First-principles data

We ran HSE on titanium nickel tin (TiNiSn) (space group #216) (with the lattice vectors of ZrNiSn) and found that its theoretical electronic band gap is 0.52 eV. We ran r²SCAN on Ti₂Ta₃V₃ (space group #71) (under 20 GPa) and found that its d_max from V to its first coordination shell is 3.080 angstrom and its volumetric strain is -9.377 %. We ran GGA-PBEsol on Bi₂InO₄F (space group #12) ((001)-plane biaxial strain: +1.6%, cell clamped out of plane) and found that its theoretical minimum direct band gap is 2.184 eV. We ran rev-vdW-DF2 on MnSn₃O₈ (space group #166) and found that its net magnetization is 0.25 μ_B/atom.